DFT results

r2SCAN with semicore states predicts that a Ga atom (bonded to 4 O at 1.83 to 1.91 Å) (the lower in coupling of 2 such) in amorphous Ga-Zn-O with Ga:Zn = 2:1 (pristine, quenched model 2) (remark: such values missed their lab check; a learned potential made the glass) has a ⁷¹Ga quadrupolar coupling constant C_Q of -23.2 MHz.
LAK on r2SCAN geometries predicts that a Ga atom (bonded to 5 O at 1.84 to 2.13 Å) in a-In–Ga–Zn–O with cation ratio In:Ga:Zn = 2:2:1 (pristine, quenched model 5) (remark: such values missed their lab check; a learned potential made the glass) has a ⁷¹Ga quadrupolar coupling constant C_Q of 8.3 MHz.
HSE06 on r2SCAN geometries gives a Ga atom (bonded to 4 O; 3.71 Å from the defect) at interstitial H (charge -1; as H on metal; nearest metals Zn at 1.6 Å, Zn at 1.8 Å, Ga at 3.0 Å, Zn at 3.4 Å and Zn at 3.4 Å) in amorphous InGaZnO4 (cooled at 3 K/ps) (remark: such values missed their lab check; a learned potential made the glass; usually not the lowest form at this charge; includes a lasting rearrangement of the glass) a ⁷¹Ga quadrupolar coupling constant C_Q of 9.2 MHz.
r2SCAN gives a Ga atom (bonded to 4 O; 3.77 Å from the defect) at interstitial H (charge -1; as a hydroxyl; nearest metals Zn at 2.5 Å, Zn at 2.6 Å, Zn at 2.6 Å, In at 2.9 Å and In at 2.9 Å) in a-In–Ga–Zn–O with cation ratio In:Ga:Zn = 5:1:3 (remark: such values missed their lab check; a learned potential made the glass; metals trap two of the electrons, and in HSE06 such forms are almost never as stable as charge +1; includes a lasting rearrangement of the glass) a ⁷¹Ga quadrupolar coupling constant C_Q of -3.8 MHz and a ηQ of 0.42.
LAK on r2SCAN geometries gives a Ga atom (neighbours O at 1.86, 1.87 and 1.88 Å; H at 1.62 Å; nearest metal Ga at 3.01 Å; 1.62 Å from the defect) at an O vacancy holding one H (charge -1; as H on metal; the missing O was bonded to 3 Ga; nearest metals Ga at 1.8 Å, Ga at 2.2 Å, Ga at 2.4 Å, Ga at 2.8 Å and Zn at 3.2 Å) in a-In–Ga–Zn–O with cation ratio In:Ga:Zn = 1:4:1 (remark: such values missed their lab check; a learned potential made the glass; it may ionize in a larger cell; metals trap two of the electrons, and in HSE06 such forms are almost never as stable as charge +1) a ⁷¹Ga quadrupolar coupling constant C_Q of 17.7 MHz and a ηQ of 0.62.
HSE06 on r2SCAN geometries gives a Ga atom (bonded to 4 O; 2.77 Å from the defect) at an O vacancy (charge +2; the missing O was bonded to 1 Ga and 3 Zn; nearest metals Zn at 1.9 Å, Zn at 2.4 Å, Ga at 2.8 Å, Zn at 3.0 Å and Zn at 3.1 Å) in a-In–Ga–Zn–O with cation ratio In:Ga:Zn = 1:3:6 (remark: such values missed their lab check; a learned potential made the glass; the sign means little, as η is near 1) a ⁷¹Ga quadrupolar coupling constant C_Q of -11.1 MHz.
LAK on r2SCAN geometries gives a Ga atom (bonded to 4 O at 1.82 to 1.88 Å) in Ga2O3 (amorphous) (pristine, quenched model 3) (remark: such values missed their lab check; a learned potential made the glass) a ⁷¹Ga quadrupolar coupling constant C_Q of 23.4 MHz.
LAK on r2SCAN geometries gives a Ga atom (bonded to 5 O; 3.18 Å from the defect) at an O vacancy holding two H (charge 0; as two H on metals; the missing O was bonded to 1 In and 2 Ga; nearest metals Ga at 1.9 Å, In at 2.4 Å, In at 3.1 Å, Ga at 3.3 Å and Ga at 3.4 Å) in amorphous In-Ga-O with In:Ga = 1:2 (remark: such values missed their lab check; a learned potential made the glass; includes a lasting rearrangement of the glass) a ⁷¹Ga quadrupolar coupling constant C_Q of -19.0 MHz.
HSE06 on r2SCAN geometries predicts that a Ga atom (bonded to 5 O; 2.43 Å from the defect) at an O vacancy holding two H (charge +2; as one H on metal and a hydroxyl; the missing O was bonded to 2 In and 1 Ga; nearest metals In at 2.1 Å, In at 2.4 Å, Ga at 2.4 Å, Ga at 3.2 Å and Zn at 3.5 Å) in a-In–Ga–Zn–O with cation ratio In:Ga:Zn = 3:1:2 (remark: such values missed their lab check; a learned potential made the glass) has a ⁷¹Ga quadrupolar coupling constant C_Q of 20.0 MHz.
HSE06 on r2SCAN geometries predicts that a Ga atom (bonded to 4 O; to 5 O without the defect; 2.49 Å from the defect) at an O vacancy (charge 0; the missing O was bonded to 1 In, 2 Ga and 1 Zn; nearest metals Ga at 1.6 Å, In at 1.7 Å, Ga at 2.5 Å, Zn at 2.6 Å and In at 3.8 Å) in a-In–Ga–Zn–O with cation ratio In:Ga:Zn = 1:2:1 (remark: such values missed their lab check; a learned potential made the glass) has a ⁷¹Ga quadrupolar coupling constant C_Q of -23.9 MHz.
HSE06 on r2SCAN geometries gives a Ga atom (bonded to 4 O at 1.82 to 1.88 Å) in amorphous In-Ga-Zn oxide (In:Ga:Zn = 1:1:2) (defect-free, quenched sample 5) (remark: such values missed their lab check; a learned potential made the glass) a ⁷¹Ga quadrupolar coupling constant C_Q of -11.7 MHz.
r2SCAN gives a Ga atom (bonded to 4 O; 3.48 Å from the defect) (the lower in coupling of 2 such) at interstitial H (charge +1; as a hydroxyl; nearest metals Zn at 2.3 Å, Zn at 2.3 Å, In at 2.6 Å, Ga at 2.8 Å and In at 3.0 Å) in a-In–Ga–Zn–O with cation ratio In:Ga:Zn = 2:1:1 (remark: such values missed their lab check; a learned potential made the glass; the sign means little, as η is near 1) a ⁷¹Ga quadrupolar coupling constant C_Q of -17.7 MHz and a ηQ of 0.90.
r2SCAN gives a Ga atom (bonded to 5 O; 3.96 Å from the defect) at an O vacancy (charge +2; the missing O was bonded to 2 In and 2 Ga; nearest metals Ga at 2.2 Å, In at 2.3 Å, In at 2.5 Å, Ga at 2.8 Å and Zn at 3.3 Å) in a-In–Ga–Zn–O with cation ratio In:Ga:Zn = 4:1:1 (remark: such values missed their lab check; a learned potential made the glass; includes a lasting rearrangement of the glass) a ⁷¹Ga quadrupolar coupling constant C_Q of -17.1 MHz and a ηQ of 0.58.
r2SCAN gives a Ga atom (bonded to 4 O; 2.52 Å from the defect) at interstitial H (charge -1; as a hydroxyl; nearest metals Ga at 2.5 Å, In at 2.6 Å, Ga at 2.7 Å, Ga at 3.0 Å and Ga at 3.1 Å) in amorphous In-Ga oxide (In:Ga = 1:5) (remark: such values missed their lab check; a learned potential made the glass; metals trap two of the electrons, and in HSE06 such forms are almost never as stable as charge +1) a ⁷¹Ga quadrupolar coupling constant C_Q of -22.0 MHz and a ηQ of 0.83.
r2SCAN gives a Ga atom (bonded to 4 O; 2.30 Å from the defect) at interstitial H (charge -1; as a hydroxyl; nearest metals Ga at 2.3 Å, Zn at 2.4 Å, Ga at 2.5 Å, Ga at 2.6 Å and Ga at 2.7 Å) in amorphous Ga-Zn-O with Ga:Zn = 5:1 (remark: such values missed their lab check; a learned potential made the glass; metals trap two of the electrons, and in HSE06 such forms are almost never as stable as charge +1; includes a lasting rearrangement of the glass) a ⁷¹Ga quadrupolar coupling constant C_Q of 14.6 MHz and a ηQ of 0.63.
HSE06 on r2SCAN geometries gives a Ga atom (bonded to 4 O; 2.74 Å from the defect) at an O vacancy holding two H (charge +2; as one H on metal and a hydroxyl; the missing O was bonded to 1 In and 2 Ga; nearest metals Ga at 1.6 Å, In at 2.1 Å, Ga at 2.7 Å, Ga at 3.0 Å and In at 3.2 Å) in amorphous In-Ga-O with In:Ga = 1:1 (remark: such values missed their lab check; a learned potential made the glass) a ⁷¹Ga quadrupolar coupling constant C_Q of -25.9 MHz.
LAK on r2SCAN geometries predicts that a Ga atom (bonded to 4 O; to 5 O without the defect; 3.62 Å from the defect) at an O vacancy (charge 0; the missing O was bonded to 4 In; nearest metals In at 1.8 Å, In at 2.2 Å, In at 2.3 Å, In at 2.4 Å and Ga at 3.6 Å) in amorphous In-Ga oxide (In:Ga = 3:1) (remark: such values missed their lab check; a learned potential made the glass) has a ⁷¹Ga quadrupolar coupling constant C_Q of 18.3 MHz.
r2SCAN predicts that a Ga atom (with a share of the trapped electrons; neighbours O at 1.83, 1.90 and 1.95 Å; nearest metal Zn at 2.44 Å; 2.75 Å from the defect) at an O vacancy holding one H (charge -1; as H on metal; the missing O was bonded to 2 Ga and 1 Zn; nearest metals Ga at 1.8 Å, Zn at 1.9 Å, Ga at 2.7 Å, Ga at 3.1 Å and Ga at 3.4 Å) in a-In–Ga–Zn–O with cation ratio In:Ga:Zn = 1:1:4 (remark: such values missed their lab check; a learned potential made the glass; it may ionize in a larger cell; metals trap two of the electrons, and in HSE06 such forms are almost never as stable as charge +1) has a ⁷¹Ga quadrupolar coupling constant C_Q of -18.1 MHz and a ηQ of 0.55.
LAK on r2SCAN geometries gives a Ga atom (bonded to 4 O; 2.80 Å from the defect) at an O vacancy (charge +2; the missing O was bonded to 1 In and 2 Ga; nearest metals Ga at 2.3 Å, In at 2.3 Å, Ga at 2.8 Å, Ga at 3.2 Å and Ga at 3.2 Å) in amorphous In-Ga-Zn oxide (In:Ga:Zn = 1:3:2) (remark: such values missed their lab check; a learned potential made the glass) a ⁷¹Ga quadrupolar coupling constant C_Q of -8.9 MHz.